First-principles data

| Compound | Symmetry | System | Functional | Remark | Result |
|---|---|---|---|---|---|
| monoclinic hafnium trisulfide (HfS₃) | P2₁/m | at 300 K | r2SCAN+rVV10 | - | cubic anharmonic force as a percentage of the harmonic force at classical thermal displacements 16; Γ_4ph as a percentage of Γ_total for heat-carrying phonons 9; percentage of κ_lat carried by phonon coherences 1 |
| monoclinic Ba₂SiSe₄ | P2₁/m | at 600 K | r2SCAN+rVV10 | - | single-grain lattice thermal conductivity κl (a axis, 100 nm grain) 0.41 W/mK; κL along b in a single 100 nm grain 0.47 W/mK; intragranular κ_lat along the c axis (grain size 100 nm) 0.46 W/mK |
| orthorhombic InYBa₂O₅ | Cmc2₁ | valence-band holes | r2SCAN + spin-orbit coupling | The holes are so heavy that they may hop rather than move in bands, which the calculation assumes | S (300 K, doping 1e+18 cm⁻³) 691 μV/K; S (300 K, doping 1e+19 cm⁻³) 494 μV/K; S (300 K, doping 1e+20 cm⁻³) 302 μV/K; S (300 K, doping 1e+21 cm⁻³) 145 μV/K |
| trigonal IrMgBiO₆ | P3̄1c | at 600 K | r2SCAN | - | median vg of heat-carrying phonons along the κ_max direction 1.8 km/s; median relaxation time of heat-carrying phonons along the highest-κ direction 4.8 ps |
| orthorhombic CuLaBaTeS₂ | Cmcm | - | r2SCAN and r2SCAN+rVV10 | - | frequency of the highest polar LO mode 279 cm⁻¹ |
| triclinic ZnRb₂P₂Se₆ | P1̄ | - | r2SCAN and r2SCAN+rVV10 | - | frequency of the highest polar LO mode 496 cm⁻¹ |
| rhombohedral In₃ScS₆ | R3 | n-type conduction | HSE06 + spin-orbit coupling | - | S (300 K, doping 1e+18 cm⁻³) -300 μV/K; S (300 K, doping 1e+19 cm⁻³) -132 μV/K; S (300 K, doping 1e+20 cm⁻³) -67 μV/K; S (300 K, doping 1e+21 cm⁻³) -38 μV/K |
| hexagonal GaMnNd₃S₇ | P6₃ | - | r2SCAN | - | mean vibrational wavenumber of the Nd sublattice 105 cm⁻¹; mean vibrational wavenumber of the Mn sublattice 144 cm⁻¹; mean vibrational wavenumber of the Ga sublattice 187 cm⁻¹; mean vibrational wavenumber of the S sublattice 235 cm⁻¹ |
| monoclinic Be₂ZnTe₃ | Cc | - | r2SCAN | - | average volume per atom 24.5 Å^3/atom |
| SrPd(SeO3)2 | C2/c | at 300 K | r2SCAN | - | v_median of heat carriers along the axis of smallest κ 1.2 km/s; median lifetime of heat-carrying phonons along the direction of lowest thermal conductivity 8.2 ps |
| monoclinic Be₂TlF₅ | C2/c | valence-band holes | r2SCAN + spin-orbit coupling | - | S (600 K, doping 1e+18 cm⁻³) 830 μV/K; S (600 K, doping 1e+19 cm⁻³) 631 μV/K; S (600 K, doping 1e+20 cm⁻³) 433 μV/K; S (600 K, doping 1e+21 cm⁻³) 232 μV/K |
| CaBe2P2 | P-3m1 | - | HSE06 + spin-orbit coupling | - | ratio of a-axis electrical conductivity to relaxation time at 900 K without doping 0.0045 ×10¹⁸ per Ω m s; relaxation-time-normalized electrical conductivity of the undoped crystal parallel to the c axis at 900 K 0.0012 ×10¹⁸ per Ω m s |
| triclinic AgCrP₂O₈ | P1̄ | at 600 K | r2SCAN+U | - | single-grain lattice thermal conductivity κl (a axis, 100 nm grain) 2.2 W/mK; κL along b in a single 100 nm grain 3.1 W/mK; intragranular κ_lat along the c axis (grain size 100 nm) 2.0 W/mK |
| monoclinic GaBa₂GeN | P2₁/m | valence-band holes | HSE06 + spin-orbit coupling | - | S (600 K, doping 1e+18 cm⁻³) 236 μV/K; S (600 K, doping 1e+19 cm⁻³) 341 μV/K; S (600 K, doping 1e+20 cm⁻³) 167 μV/K; S (600 K, doping 1e+21 cm⁻³) 52 μV/K |
| trigonal ordered Cd₀.₂Zn₀.₈S | P3m1 | n-type conduction | HSE06 + spin-orbit coupling | - | S (600 K, doping 1e+18 cm⁻³) -393 μV/K; S (600 K, doping 1e+19 cm⁻³) -200 μV/K; S (600 K, doping 1e+20 cm⁻³) -46 μV/K |
| SrCaMo2O8 | I-4m2 | - | r2SCAN | - | mean onsite force constant of the strontium atoms 137 N/m; mean onsite force constant of the calcium atoms 83 N/m; mean onsite force constant of the molybdenum atoms 990 N/m; mean onsite force constant of the oxygen atoms 255 N/m |